Calculated properties

## 3C-SiC, Zn_C, each chemical potential set to the energy per atom of the pure element
rev-vdW-DF2 with HSE06 band edges results
remark: not converged with the cell's size; not checked against measurements
formation energy with Fermi level in mid gap: 6.50 eV
most stable charge with Fermi level in mid gap: 1 e

## solid Hf(C11H19O2)4 (C11H19O2 has SMILES CC(C)C(=O)C=C([O-])CC(C)(C)C), molecular solid, C2/c, 2 f.u. per primitive cell
r2SCAN-D4//rev-vdW-DF2 results
remark: the same calculation in rev-vdW-DF2 missed its lab check on differences between like compounds
static sublimation energy (no vibrations): 169.5 kJ/mol
sublimation enthalpy at 298 K: 167.3 kJ/mol
D4 dispersion part of the static sublimation energy: 131.0 kJ/mol

## nitrogen substituting for oxygen in amorphous gallium zinc oxide with Ga:Zn = 1:5, O site with Ga–O = 1.84 Å and Zn–O = 1.96, 2.06, 2.15 Å before defect formation
HSE results
remark: a learned potential made the glass; not checked against measurements, and a related check on crystals missed; one site in one model
transition level above valence band (+1/-1): 1.08 eV

## amorphous HfO2 with 6.7 OH per nm², Cl atom (in ClOS; bonded to S; accepting an H bond from O) of reacted SOCl2 (split into ClO2S (with O from the slab, on Hf) and Cl (on Hf)), coverage 0.84 per nm²
PBEsol ΔSCF on r2SCAN+rVV10 geometries results
remark: not checked against measurements; one small patch, and a learned potential made the glass; other products may be lower
core-level Cl 2p3/2 binding-energy shift (relative to Cl bonded to S in gaseous SOCl2): -3.58 eV

## antipolar orthorhombic Pbca ZrO2 with a germanium cation fraction of 6.25%, film constrained in plane to the (111) net of the polar phase, biaxially strained by +2%, own lowest-energy orientation, alloy modeled by one Zr30Ge2O64 SQS
GGA-PBEsol results
remark: not checked against measurements
calculated band gap (counting any defect levels): 3.13 eV

## porous carbon-doped oxide (SiCOH) with a methyl-to-silicon ratio of 2:3 (Si27C18O45H54 supercell), one Ar atom, one amorphous cell, at the diffusion path's bottleneck, nearest atom 2.94 Å from its center in the gas-free matrix, minimum penetrant–matrix distance Ar–H 2.98 Å
r2SCAN on r2SCAN+rVV10 geometries results
remark: not checked against measurements; the glass is a bond-switching model
barrier to permeation (highest point of the easiest path through the glass, relative to the free gas): -0.03 eV
barrier to diffusion (highest point of the easiest path through the glass, relative to the lowest site): 0.03 eV

## Si2ON2 (space group #36), As_i, each chemical potential set to the energy per atom of the pure element
HSE results
remark: a lower state may be missing; not checked against measurements
formation energy with Fermi level at valence band top (charge -1): 9.53 eV
formation energy with Fermi level at valence band top (charge -3): 19.20 eV

## CpH adsorbed on α-cristobalite SiO2(101) with 4.9 single silanols per nm², coverage 0.61 per nm², intact
r2SCAN+rVV10 results
shortest nonbonded distance from adsorbate C to surface H: 2.20 Å

## gaseous SiH3(iBu), name: isobutylsilane
ωB97M-V//ωB97X-D3(BJ) results
change in the cation's energy on relaxing from the neutral's geometry: -0.93 eV

## an O vacancy near the interface of amorphous Al2O3 on amorphous In3GaZn2O8, 6.6 Å into the amorphous In3GaZn2O8 from interface 2, total charge +1, reaction: H in the O vacancy → the vacancy + H on a nearby anion
HSE results
remark: one path at one site in one model; not checked against measurements
forward barrier: 0.87 eV

## bare (111) facet of bixbyite-structured In2O3, top In atom (originally bonded to 5 O) carrying 2 OCH3 (the surface has 2 H on its O atoms), 1.78 nm² supercell
r2SCAN+rVV10 results
remark: a state may be metastable
Bader charge of the In atom: 1.92 e
total Bader charge of the ligands: -1.33 e
outward displacement of the In atom: -0.08 Å
length of the In atom's shortest bond to the surface: 2.07 Å
number of the In atom's remaining bonds to the surface: 3

## gaseous BCl(NEtMe), name: chloro(ethylmethylamido)boron
CCSD(T)//ωB97X-D3(BJ) results
remark: not checked against measurements
vertical ionization energy: 7.76 eV
adiabatic ionization energy: 6.28 eV
vertical electron affinity: 0.17 eV
adiabatic electron affinity: 0.62 eV
anion vertical detachment energy: 1.18 eV